With r2SCAN with HSE06 band edges, we obtain for the Ba3Rh/amorphous Al2O3 interface (remark: a learned potential made the glass; doubtful) a p-type Schottky barrier height of 5.152 eV.